According to PBEsol, F atom adsorption on the (111) surface of cubic Cu (Fm-3m) (non-reconstructed (557) vicinal, terraces 12.4 Å across bounded by close-packed type-A steps (square-faceted risers), F line density 1 per 7.6 Å of step) (remark: not checked against measurements) has a step-edge binding energy Eb (most favourable terrace site to most favourable step site, positive for attraction to the step) of 0.39 eV, a change in step formation energy per unit length when F moves from a terrace site to a step site of -51 meV/Å, a dilute-limit Boltzmann estimate of log10(best step site occupancy/best terrace site occupancy) at 25 °C of 6.6, a dilute-limit Boltzmann estimate of log10(best step site occupancy/best terrace site occupancy) at 200 °C of 4.1 and a dilute-limit Boltzmann estimate of log10(best step site occupancy/best terrace site occupancy) at 400 °C of 2.9.